[r²SCAN + one-dimensional multiphonon theory with HSE06 coupling] ordered Hf0.5Zr0.5O2 in Pc, vacancy-H pair (V_O–H_i), 2Hf+2Zr-coordinated O site (mean 2.19 Å), net spin polarization 1 μB in the 0 charge state and 0 μB in the -1 charge state, 0 state taken in its metastable configuration (remark: one charge is never the lowest (negative U); one vibration describes it poorly; near or past the s-wave limit, so it only shows fast capture; such values missed their lab check badly, and real capture can be far faster): direct multiphonon capture cross-section at 300 K (electron capture at charge 0) = 2.6e-14 cm²
[DD-r²SCAN + one-dimensional multiphonon theory with HSE06 coupling] AlN, Tc at the Al position, net spin moment: 0 μB for charge 0, 1 μB for charge -1, metastable defect configuration for charge -1 (remark: a lower electronic state was found; from an extrapolated curve; such values missed their lab check badly, and real capture can be far faster): direct multiphonon capture cross-section at 300 K (electron capture at charge 0) = 9.3e-20 cm²
[HISS + one-dimensional multiphonon theory with HSE06 coupling] Si, substitutional O atom, overall spin moment 1 μB when the defect charge is +1, 0 μB when it is 0 (remark: it has rearranged away from the named sites; a lower electronic state was found; one vibration describes it poorly; such values missed their lab check badly, and real capture can be far faster): direct multiphonon capture cross-section at 300 K (hole capture at charge 0) = 1.4e-15 cm²
[HSE06 + one-dimensional multiphonon theory] alpha-Al2O3 in R-3c, In at the Al position, overall spin moment 1 μB when the defect charge is -1, 0 μB when it is -2 (remark: one charge is never the lowest (negative U); such values missed their lab check badly, and real capture can be far faster): direct multiphonon capture cross-section at 300 K (electron capture at charge -1) = 2.3e-16 cm², direct multiphonon capture cross-section at 150 K (electron capture at charge -1) = 4.6e-17 cm², direct multiphonon capture cross-section at 450 K (electron capture at charge -1) = 5.3e-16 cm², direct multiphonon capture coefficient at 300 K (electron capture at charge -1) = 4.4e-09 cm³/s, activation energy of the capture cross-section near 300 K (electron capture at charge -1) = 0.06 eV
[r²SCAN + one-dimensional multiphonon theory with HSE06 coupling] beta-Ga2O3 in C2/m, Co on Ga's site, on the Ga site with 6 O neighbours at a mean 2.00 Å, net spin 2 μB at charge 0 and 3 μB at charge -1, in a metastable form at charge 0 (remark: a lower electronic state was found; other routes probably dominate; depends on where the coupling is taken; such values missed their lab check badly, and real capture can be far faster): direct multiphonon capture cross-section at 300 K (electron capture at charge 0) = 1.4e-17 cm²
[HISS + one-dimensional multiphonon theory with HSE06 coupling] 4H-CSi in P6_3mc, P-vacancy pair (P_Si–V_C), C k site and Si k site, total magnetization 1 μB at defect charge +2 and 0 μB at +1, relaxed to a metastable local minimum at charge +1 (remark: other routes probably dominate; such values missed their lab check badly, and real capture can be far faster): direct multiphonon capture cross-section at 300 K (hole capture at charge +1) = 5.4e-24 cm²
[DD-r²SCAN + one-dimensional multiphonon theory with HSE06 coupling] alpha-quartz O2Si in P3_221, Ga-Zr pair (Ga_Si–Zr_Si), overall spin moment 1 μB when the defect charge is 0, 0 μB when it is -1 (remark: the pair isn't bound at some charges; from an extrapolated curve; depends on where the coupling is taken; such values missed their lab check badly, and real capture can be far faster): direct multiphonon capture cross-section at 300 K (hole capture at charge -1) = 1.8e-18 cm²
[r²SCAN + one-dimensional multiphonon theory with HSE06 coupling] rutile GeO2 in P42/mnm, Nb on Ge's site, net spin 0 μB at charge +1 and 1 μB at charge 0 (remark: other routes probably dominate; such values missed their lab check badly, and real capture can be far faster): direct multiphonon capture cross-section at 300 K (electron capture at charge +1) = 5.7e-16 cm²
[HISS + one-dimensional multiphonon theory with HSE06 coupling] GaN, Mn-S pair (Mn_Ga–S_N), net spin moment: 4 μB for charge +1, 5 μB for charge 0, metastable defect configuration for charge +1 (remark: such values missed their lab check badly, and real capture can be far faster): direct multiphonon capture cross-section at 300 K (hole capture at charge 0) = 1.8e-15 cm²
[HISS + one-dimensional multiphonon theory with HSE06 coupling] antiferrodistortive O3SrTi, Ag at the Ti position, overall spin moment 1 μB when the defect charge is 0, 2 μB when it is -1 (remark: one charge is never the lowest (negative U); the carrier changes its orbital on the way; depends on the cell's size; may include a distortion of the host itself; from an extrapolated curve; other routes probably dominate; such values missed their lab check badly, and real capture can be far faster): direct multiphonon capture cross-section at 300 K (hole capture at charge -1) = 1.4e-15 cm²
[HSE06 + one-dimensional multiphonon theory] monoclinic GaInO4Zn in P2/m, Al-vacancy pair (Al_Ga–V_Ga), no cation disorder, net spin moment per supercell 1 μB in charge state 0 and 0 μB in charge state -1 (remark: one charge is never the lowest (negative U); the carrier changes its orbital on the way; such values missed their lab check badly, and real capture can be far faster): direct multiphonon capture cross-section at 300 K (electron capture at charge 0) = 2.8e-16 cm², direct multiphonon capture cross-section at 150 K (electron capture at charge 0) = 2.3e-16 cm², direct multiphonon capture cross-section at 450 K (electron capture at charge 0) = 2.8e-16 cm², direct multiphonon capture coefficient at 300 K (electron capture at charge 0) = 6.5e-09 cm³/s, activation energy of the capture cross-section near 300 K (electron capture at charge 0) = 0.00 eV
[HSE06 + one-dimensional multiphonon theory] hexagonal La2O3 in P-3m1, C on La's site, net spin 1 μB at charge -4 and 0 μB at charge -5 (remark: the same atoms are lower as another defect; an unsure charge correction; the repulsion is overstated; such values missed their lab check badly, and real capture can be far faster): direct multiphonon capture cross-section at 300 K (electron capture at charge -4) = 6.5e-19 cm², direct multiphonon capture cross-section at 150 K (electron capture at charge -4) = 3.5e-20 cm², direct multiphonon capture cross-section at 450 K (electron capture at charge -4) = 2.4e-18 cm², direct multiphonon capture coefficient at 300 K (electron capture at charge -4) = 7.4e-12 cm³/s, activation energy of the capture cross-section near 300 K (electron capture at charge -4) = 0.09 eV
[r²SCAN + one-dimensional multiphonon theory with HSE06 coupling] anatase O2Ti, Zn at the Ti position, overall spin moment 2 μB when the defect charge is +2, 1 μB when it is +1 (remark: the same atoms are lower as another defect; one charge would lose its carrier to a band; from an extrapolated curve; other routes probably dominate; such values missed their lab check badly, and real capture can be far faster): direct multiphonon capture cross-section at 300 K (electron capture at charge +2) = 8.2e-22 cm²
[HSE06 + one-dimensional multiphonon theory] cubic O3Y2, Sn at the Y position, on Y bonded to 6 O at 2.28 Å on average, magnetization 1 μB per cell at charge -2 and 0 μB per cell at charge -3 (remark: one charge is never the lowest (negative U); depends on where the coupling is taken; such values missed their lab check badly, and real capture can be far faster): direct multiphonon capture cross-section at 300 K (electron capture at charge -2) = 2.2e-22 cm², direct multiphonon capture cross-section at 150 K (electron capture at charge -2) = 8.3e-24 cm², direct multiphonon capture cross-section at 450 K (electron capture at charge -2) = 1.1e-21 cm², direct multiphonon capture coefficient at 300 K (electron capture at charge -2) = 3.6e-15 cm³/s, activation energy of the capture cross-section near 300 K (electron capture at charge -2) = 0.11 eV
[HSE06 + one-dimensional multiphonon theory] beta-N4Si3, P-vacancy pair (P_Si–V_N), on N bonded to 3 Si at 1.74 Å on average, magnetization 0 μB per cell at charge -2 and 1 μB per cell at charge -3 (remark: it has rearranged away from the named sites; the repulsion is overstated; such values missed their lab check badly, and real capture can be far faster): direct multiphonon capture cross-section at 300 K (electron capture at charge -2) = 3.5e-20 cm², direct multiphonon capture cross-section at 150 K (electron capture at charge -2) = 1.1e-21 cm², direct multiphonon capture cross-section at 450 K (electron capture at charge -2) = 1.7e-19 cm², direct multiphonon capture coefficient at 300 K (electron capture at charge -2) = 4.8e-13 cm³/s, activation energy of the capture cross-section near 300 K (electron capture at charge -2) = 0.11 eV
[DD-r²SCAN + one-dimensional multiphonon theory with HSE06 coupling] m-HfO2, La-Cu pair (La_Hf–Cu_i), net spin moment: 0 μB for charge +2, 1 μB for charge +1, metastable defect configuration for charge +1 (remark: the host also self-traps holes; such values missed their lab check badly, and real capture can be far faster): direct multiphonon capture cross-section at 300 K (hole capture at charge +1) = 1.7e-17 cm²